First-principles data

## Ba3PBr3 [Cmmm]
DFT-r2SCAN results
K0: 24 GPa

## Os2IrHg2Zn [P4/mmm]
DFT-r2SCAN results
K0: 190 GPa

## TlSnSbSe3 [P63]
r2SCAN+rVV10 results
K0: 26 GPa

## GdFe4Si4 [P4/nmm]
DFT-r2SCAN results
K0: 173 GPa

## Cs2AgCuO4 [Amm2]
r2SCAN+rVV10 results
K0: 34 GPa

## LiPtGe4 [I4/mcm], no spin
DFT-r2SCAN results
K0: 81 GPa

## KInTe2 [I4/mcm]
r2SCAN+rVV10 results
K0: 22 GPa

## ZrNiAl [P-62m]
DFT-r2SCAN results
K0: 148 GPa

## Li4PtCdGe2 [R3m]
DFT-r2SCAN results
K0: 68 GPa

## TiNiAs [P4/nmm]
DFT-r2SCAN results
K0: 173 GPa

## TiNF [Pmmn]
r2SCAN+rVV10 results
K0: 84 GPa

## Mo2ReB2 [P4/mbm]
DFT-PBE results
K0: 326 GPa

## VMnOsGe [F-43m]
DFT-r2SCAN results
K0: 274 GPa

## WIr2B3 [R32]
DFT-r2SCAN results
K0: 329 GPa

## Nb3W3Re2C2 [P4mm], no spin
DFT-r2SCAN results
K0: 300 GPa

## CaBe2Si2 [I4/mmm]
DFT-r2SCAN results
K0: 83 GPa

## Fe4As3P2S3 [P1]
DFT-r2SCAN results
K0: 140 GPa

## CsCl-type OsSi
DFT-PBE results
K0: 291 GPa

## Fe2TaIn [Fm-3m]
DFT-r2SCAN results
K0: 152 GPa

## BaSrIr4Ge4 [P4/mmm], no spin
DFT-r2SCAN results
K0: 88 GPa

## VPt2Zn [I4/mmm]
DFT-r2SCAN results
K0: 200 GPa

## Y2Ni17 [C2/m]
DFT-PBE results
K0: 159 GPa

## Cu2SiS3 [Imm2]
DFT-r2SCAN results
K0: 89 GPa

## BiScSe3 [P21/m], no spin
r2SCAN+rVV10 results
K0: 34 GPa

## LiTaO2 [R3m]
DFT-r2SCAN results
K0: 171 GPa

## Sc2Ni2Hg [Cmmm]
DFT-r2SCAN results
K0: 101 GPa

## Li6CuSi2 [P3m1]
DFT-PBE results
K0: 44 GPa

## PaIrSn [F-43m]
r2SCAN+rVV10 results
K0: 152 GPa

## GdGaAl [Pnma]
DFT-r2SCAN results
K0: 79 GPa

## LaPtAu [P-62m]
r2SCAN+rVV10 results
K0: 112 GPa

## YCuSiSe4 [I-4]
r2SCAN+rVV10 results
K0: 55 GPa

## Cs3RbO2 [R3m]
r2SCAN+rVV10 results
K0: 14 GPa